First-principles data

The Cd_i defect in diamond cubic Si (space group #227) (charge +1, spin 1/2, about Td symmetry, nucleus: Si with 4 Si at 2.35 to 2.46 Å and 1 Cd at 2.80 Å, 2.8 Å from the atom with the most spin, mean of 6 alike) was studied in DFT-HSE06 (remark: this charge is never the stable one; probably depends on the cell's size; the isotropic part lacks core polarization), where its weakest principal silicon-29 hyperfine coupling equals -18.7 MHz, its intermediate-magnitude principal value of the ²⁹Si hyperfine tensor equals -19.1 MHz and its largest-magnitude principal value of the ²⁹Si hyperfine tensor equals -19.3 MHz.